DFT results

formula & space group & functional & spin magnetisation [T] \\
\hline
monoclinic Fe$_{2}$TaS$_{3}$ & #11 & r2SCAN + SOC & 0.53 \\